Calculated properties

| Compound | Space group | Theory | Result |
|---|---|---|---|
| BaAl2Si2 | I4/mmm | GGA-PBE | magnetization M 0.00 μ_B/atom |
| RbY2SbSe2 | P-3m1 | HSE | calculated E_gap 0.83 eV |
| CaBi2O4Br | P4/mmm | r²SCAN | calculated E_gap 0.00 eV |
| MgV5O6 | R-3m | r2SCAN+U | formation energy per atom -2.25 eV atom⁻¹ |
| rubidium tribromide (RbBr3) | R-3m | HSE | calculated min. direct gap 3.59 eV |
| MgMnVTe3 | P-6c2 | r2SCAN+rVV10 | volume 24.3 Å3/atom |
| CoO2 | Pnnm | r²SCAN | formation energy per atom -1.12 eV atom⁻¹ |
| Mn2TlAsTe | P4/mmm | HSE | calculated min. direct gap 1.67 eV |